Y₃AsS₂ (P-3m1, No. 164), (11-20) surface, film thickness 7.9 Å | HSE06 | theoretical electronic band gap: 0.00 eV
W₆Ag (C2/m, No. 12) | r2SCAN | formation energy from the elements: 0.37 eV atom⁻¹
Ga2Al2BP5 (Cm) | HSE06 | median optical transition energy: 5.680 eV
LaAu₂GaSn (P4/nmm, No. 129), (1 0 0) surface, film thickness 9.1 Å | r²SCAN+SOC | workfunction: 4.10 eV
Ca₆Ir₆AlGa₂ (Immm, No. 71) | HSE06 | near-Fermi-level density of states (DOS, window half-width ≈ 0.4 eV): 0.293 states/eV per atom
MgNb₂Ir₃ (P4/mmm, No. 123), (1 0 1) surface, film thickness 11.3 Å | LDA | near-Fermi-level density of states (DOS, window half-width ≈ 0.2 eV): 0.695 states/eV per atom
Li2PbGeSe4 (I-42m), neutral Pb-on-Se antisite, 32-atom cell, from the pure elements | vdW-DF-cx (remark: doubtful: it includes the strain energy of another functional's geometry) | formation energy: 2.44 eV
Mg₂Co₃Ga, slab model of the (10-10) surface, around 8 Å in thickness, indices relative to the ordered structure's axes, outermost Co exchanged for Fe | PBEsol | magnetization M: 0.67 Bohr magnetons per atom
LaSbO₄ (C2/c, No. 15) | PBEsol+D3(BJ) | average electron effective mass: 0.43 m₀
B₂NP (Pmn2₁, No. 31), (1 0 0) surface, film thickness 10.0 Å | PET-MAD-S 1.6 (machine-learned potential) | γ_surf: 0.12 J m-2
Hf₃Nb₃TiC₇ (Cm, No. 8), point defect Vac(Hf) (q = 0) (site 1 of 3), 42-atom simulation cell | HSE06 | near-Fermi-level density of states (DOS, window half-width ≈ 0.4 eV): 0.219 states/eV per atom
AgCrP2S6 (P2/c), Hg substituting for Ag, 1 in 4 | r²SCAN+rVV10 (remark: not the ground state) | substitution energy: 0.75 eV
Ti₄Mo₃ (Cm, No. 8), (0 1 0) surface, film thickness 7.9 Å | r2SCAN | average nearest-neighbor distance ⟨d_NN⟩: 2.580 Å | distance between the top and bottom atomic planes of the slab: 6.266 Å | shortest interatomic contact: 2.452 Å
MgCd₃S₂Se₂ (R3m, No. 160), point defect Ag(Mg), substituted fraction x = 1/4 | HSE06 (remark: doubtful) | total magnetization of the cell: 1 Bohr magnetons
Ta2RuCoSi2 (R-3m), neutral Si vacancy, 24-atom cell, from the pure elements | HSE06 (remark: doubtful: it includes the strain energy of another functional's geometry) | formation energy: 2.04 eV
Pd3Ni2 (C2/c), neutral Pd vacancy (next to 6 Ni and 6 Pd), 30-atom cell, Pd-rich | HSE06 (remark: doubtful: it includes the strain energy of another functional's geometry) | formation energy: 1.01 eV
TiBrClI (P21/m) | LDA (remark: doubtful: it includes the strain energy of another functional's geometry) | mixing enthalpy with respect to Cmcm TiBr₂I and Cmcm TiCl₂I: -3.137 meV atom⁻¹
AlB2-type TiB₂ | r2SCAN | formation energy from the elements: -1.12 eV atom⁻¹; vs experiment: formation enthalpy = -324.1 kJ/mol, or -1.12 eV/atom (hexagonal)
1T-HfSe₂ (P-3m1, No. 164), two-dimensional structure, 1 ML | rev-vdW-DF2 | electron affinity χ: 5.14 eV
V₅Mo₄ (I4/mmm, No. 139), (1 1 0) surface, film thickness 19.3 Å | HSE06 | theoretical electronic band gap: 0.00 eV
Cd₄Sn₂Se₃S₅ (Pm, No. 6) | PBEsol | average electron effective mass: 0.17 m₀
SrNi4O8 (R-3m), Si substituting for O (site 1 of 2), 1 in 16 | PBEsol | near-Fermi-level density of states (DOS, window half-width ≈ 0.4 eV): 0.518 states/eV per atom | electron spin polarization in an energy window around E_F: 30.14 % | total magnetization of the cell: 7.756 Bohr magnetons | largest local magnetic moment (spin contribution): 1.258 Bohr magnetons
Zn₆SSe₂Te₃ (P3m1, No. 156), point defect Vac(Zn) (q = 0) (site 1 of 6), 36-atom simulation cell | MS1 (remark: doubtful) | total magnetization of the cell: 0.268 Bohr magnetons | largest local magnetic moment (spin contribution): 0.030 Bohr magnetons
Co₅GaBC (Imm2, No. 44) | PBEsol | calculated density: 8.527 g cm⁻³ | average nearest-neighbor distance ⟨d_NN⟩: 2.043 Å | a: 2.688 Å | b: 5.078 Å | c: 11.05 Å | mean bond length at the B site for 7-fold coordination: 2.016 Å
LuCr₄Al₈ (I4/mmm, No. 139), point defect Lu(Al) (q = 0) (12-fold site), 26-atom simulation cell | r2SCAN (remark: doubtful: the cells may be in different spin or electronic states, so their differences needn't come from the stated change) | near-Fermi-level density of states (DOS, window half-width ≈ 0.4 eV): 0.521 states/eV per atom | electron spin polarization in an energy window around E_F: -0.31 % | total magnetization of the cell: 0.115 Bohr magnetons | largest local magnetic moment (spin contribution): 2.629 Bohr magnetons
AgCu₂ (Fd-3m, No. 227), point defect Cu(Ag) (q = 0), supercell of 48 atoms, under copper-rich conditions | PBEsol | formation energy: 0.62 eV
Zr₃AlC₂ MAX phase (P6₃/mmc, No. 194), point defect Sn(Zr) (6-fold site), substituted fraction x = 1/18 | PBEsol | substitution energy: 5.65 eV
Ba₄ZnAg₃Pb₄ (Imm2, No. 44) | r2SCAN (remark: doubtful: it includes the strain energy of another functional's geometry) | formation energy from the elements: -0.48 eV atom⁻¹
Y₅PdAl₄ (P4/mmm, No. 123) | PBEsol | formation energy from the elements: -0.52 eV atom⁻¹
Hf₂AsP (P6₃/mmc, No. 194), (11-20) surface, film thickness 7.4 Å | HSE06 | theoretical electronic band gap: 0.00 eV
TiCoP (Pnma, No. 62), (0 0 1) surface, film thickness 13.5 Å | LDA | workfunction: 3.81 eV
Zn₄Al₃ (P6₃/m, No. 176), (0001) surface, film thickness 9.2 Å | PBEsol | theoretical electronic band gap: 0.00 eV